Calculated properties

| Formula | Symmetry | System | Method | Result |
|---|---|---|---|---|
| trigonal Ga$_{3}$Sc$_{5}$N$_{7}$P | P3m1, #156 | fixed Ga$_{3}$Al$_{5}$N$_{7}$P cell | DFT-r2SCAN | average nearest-neighbour interatomic distance 1.934 Å; average distance from the Sc site to the atoms in its nearest-neighbour shell 1.966 Å |
| monoclinic Sr$_{2}$YScAg$_{4}$Zn$_{4}$ | C2/m, #12 | shear strain of +2.25% between the [001] and [010] directions | DFT-r2SCAN | average nearest-neighbour interatomic distance 2.810 Å; shortest Ag–neighbor distance in the first coordination shell 2.588 Å; distance from Ag to its farthest first-shell neighbor 3.089 Å |
| cubic lanthanum dialuminide | Fd-3m, #227 | fixed GdAl$_{2}$ cell | DFT-PBEsol | average nearest-neighbour interatomic distance 2.928 Å; ⟨d⟩ from the La site to its 16 NNs 3.283 Å |
| tetragonal YbNi$_{2}$Ge$_{2}$ | I4/mmm, #139 | [001] axis strained by +3%, remaining dimensions unchanged | DFT-r2SCAN | average nearest-neighbour interatomic distance 2.502 Å; shortest Ni–neighbor distance in the first coordination shell 2.345 Å; distance from Ni to its farthest first-shell neighbor 2.345 Å |